Calculated properties

compound & system & theory & remark & log10 of the rate constant in cm³ molecule⁻¹ s⁻¹ (100 °C, high-pressure limit) & log10 of the rate constant in cm³ molecule⁻¹ s⁻¹ (200 °C, high-pressure limit) & log10 of the rate constant in cm³ molecule⁻¹ s⁻¹ (300 °C, high-pressure limit) & log10 of the rate constant in cm³ molecule⁻¹ s⁻¹ (400 °C, high-pressure limit) \\
\hline
the gas-phase silylation Ir(EtCp)(cod) + SiH4 → Ir(SiH3)(cod) + EtCpH & EtCpH: 1-ethylcyclopentadiene, cod: 1,5-cyclooctadiene & transition-state theory with Eckart tunneling on ωB97M-V//ωB97X-D3(BJ) & not checked against measurements & -35.8 & -29.4 & -25.6 & -23.6 \\